Computed values

1. reaction Rh(hfac)* + O* → Rh* + CF3C(O)2CHC(CF3)O* on Rh(211), hfac: hexafluoroacetylacetonate: optB88-vdW//rev-vdW-DF2 (remark: this method puts whole depositions too far uphill) reaction energy for separately adsorbed reactants and products 0.93 eV
2. interstitial Mo in amorphous HfAl2O5, charge state +2, averaged over the lowest-energy site in each cell: r2SCAN (remark: a learned potential made the glass) Bader charge on the Mo atom 1.42 e, M_tot 4 μ_B
3. hydrogenated amorphous silicon carbonitride (SiCN:H) with 21% H (modelled as Si46N32C26H28), reaction Si-N + NH3 → Si-NH2 + H-N of one molecule with one Si-N bond, at one 1.73 Å bond picked as typical, with the attacked Si bonded to 1 H, 2 N and 1 C, and the leaving N to 3 Si at angles of 123° and 126° to the bond: r²SCAN on r²SCAN+rVV10 geometries (remark: barely checked against measurements; the glass is a bond-switching model; this glass's gap and easiest reactions may be those of defects; probably about 0.2 eV too low, to judge by coupled cluster on molecules; the attacked bond doesn't fully break) transition state energy E_TS (referenced to the free gas and pristine glass) 3.04 eV
4. tetragonal MoSi2 (moly disilicide) [No. 139], C11b structure, [001] tension at a constant hydrostatic pressure of 8 GPa, other stress components relaxed, stress and strain relative to the hydrostatic state: r2SCAN volume strain ε_V in tension at ε = 1% 0.6 %, volume strain ε_V in tension at ε = 2.5% 1.5 %, volume strain ε_V in tension at ε = 5% 3.1 %, volume strain ε_V in tension at ε = 7.5% 4.6 %, volume strain ε_V in tension at ε = 10% 6.1 %
5. substitutional Mg at a lattice site 4.6 Å below the stepped Ir(211) surface: rev-vdW-DF2 (remark: this method missed its lab check on pure metals) ΔE_sub (Mg from Mg(s), Ir to Ir(s)) -0.51 eV
6. non-crystalline In–Ga–Zn oxide with [In]:[Ga]:[Zn] = 1:2:1, O atom (bonded to 2 In and 2 Ga; 3.75 Å from the defect) at an O vacancy (charge +2; the missing O was bonded to 1 In, 1 Ga and 1 Zn; nearest metals Zn at 2.1 Å, Ga at 2.7 Å, In at 2.9 Å, Zn at 3.4 Å and Ga at 3.5 Å): r2SCAN (remark: such values missed their lab check; a learned potential made the glass; includes a lasting rearrangement of the glass) nuclear quadrupole coupling constant C_Q of ¹⁷O 3.45 MHz, η (EFG) 0.39
7. clean Si0.5Ge0.5(001)-2×1, band of the antisymmetric As-H stretch of AsH2 bonded to Si (one mode per cell) at the reacting site after the step AsH3(g) → AsH2* + H* (at the two atoms of one dimer (bare Si and bare Si)), in-plane cell area of 2.5 nm²: PBEsol (remark: not checked against measurements; the product may have lower forms) infrared intensity per cell for polarization perpendicular to the surface 3.8 km/mol
8. am-InGaZnO4 with a surface OH concentration of 6.9 per nm², Cl atom (bonded to Si; Cl-Si 2.15 Å) of intact adsorbed SiHCl3, surface coverage 0.86 nm⁻²: r²SCAN ΔSCF on r²SCAN+rVV10 geometries (remark: not checked against measurements; one small patch, and a learned potential made the glass; the surface is metastable, as it has a lower form; at best metastable, as a reacted form is lower; a bond of the surface opens) Cl 2p3/2 XPS chemical shift referenced to the Cl atom bonded to Si in the free SiHCl3 molecule -3.09 eV, initial-state contribution to the chlorine 2p3/2 chemical shift from chlorine bonded to silicon in SiHCl3 vapour -1.77 eV, Cl 2p3/2 final-state shift (screening part only) vs. Si-bonded Cl in SiHCl3(g) -1.32 eV
9. Cu_6 cluster on the clean NiAl(110) surface, unreacted with the surface: r²SCAN+rVV10 (remark: this method missed its lab check) energy of the heaped or upright form less the flat-lying form 0.60 eV
10. reaction Al(C2H5)(Cp)* → Al(C2H5)* + (Cp)* on Al/Rh-terminated RhAl(110): harmonic transition-state theory on r²SCAN+rVV10//rev-vdW-DF2 (remark: the same calculation in rev-vdW-DF2 missed its lab check on barriers) base-10 logarithm of the forward reaction rate constant in s⁻¹ at 200 °C 9.7, base-10 logarithm of the forward reaction rate constant in s⁻¹ at 300 °C 10.4, base-10 logarithm of the forward reaction rate constant in s⁻¹ at 400 °C 10.9, log10 of the reverse rate constant in s⁻¹ at 300 °C, per site at unit coverages 10.2
11. a free-standing (011) film of 8 cation layers cut from polar orthorhombic (Pca21) HfO2, polar axis c, with 4 H2O taken up on each face per 37 Å² cell: PBEsol on r²SCAN+rVV10 geometries (remark: not checked against measurements; some molecules are loosely bound and turn easily; sensitive to the arrangement of H) vacuum level difference between the polar faces (positive minus negative) -1.10 eV
12. wurtzite GaN:Sc with 33.3% cation substitution and Sc columns running along the c axis, σ = 0, Ga32Sc16N48 supercell: HSE06 (remark: not checked against measurements) k_t^2 7.7 %
13. the gas-phase reaction SnH3(SiMe3) → SnH3 + SiMe3: a collision-limit estimate on ωB97M-V//PBE0-D3(BJ) (remark: not checked against measurements) common logarithm of an upper bound on the high-pressure-limit rate constant in s⁻¹ at 200 °C -13.6, common logarithm of an upper bound on the high-pressure-limit rate constant in s⁻¹ at 300 °C -8.1, common logarithm of an upper bound on the high-pressure-limit rate constant in s⁻¹ at 400 °C -4.2
14. Pb-doped Ge (Fd-3m, 3.12 at.% substitutional Pb, 1.4×10²¹ cm⁻³), neutral dopants arranged periodically, fixed undoped r2SCAN cell, without spin-orbit interaction, E_c evaluated at L: LAK on r²SCAN geometries (remark: not checked against measurements) host-band free-carrier count per dopant 0.00
15. aqueous cleavage of the Si-O bond of Si(OH)2-O in the ring Si(OH)2O(SiH2O)2 (a cluster model of strained SiO2) by HF with H3O⁺, associative route in 1 M pre-associated etchant with 3 extra explicit solvent waters: r²SCAN-D4/SMD//B3LYP-D4 (remark: this method missed its lab check; the change with temperature is unreliable) common logarithm of the transition-state theory (TST) rate per bond per second with 1 molar pre-associated etchant at 80 °C 2.2
16. m-HfO2(001) on a-SiO2, Hf atom (bonded to 6 O at 1.88 to 2.73 Å; 2.6 Å from the defect's centre; 0.7 Å into the monoclinic HfO2 from the interface) at an O vacancy (charge +2; 2.6 Å into the monoclinic HfO2 from the interface) in a stack: PBEsol ΔSCF on HSE06 geometries (remark: atoms' shifts narrowly missed their lab check; one small model of the interface; the frozen core made Hf's shifts 21% too large in test molecules) Hf 4f XPS chemical shift from the mean line inside the monoclinic HfO2 layer of the defect-free stack 0.46 eV, initial-state binding-energy shift ΔE_init of Hf 4f w.r.t. the interior average of pristine monoclinic-phase HfO2 0.17 eV, core-hole screening contribution to the Hf 4f binding energy shift, referenced to the average over interior sites of defect-free m-HfO2 0.29 eV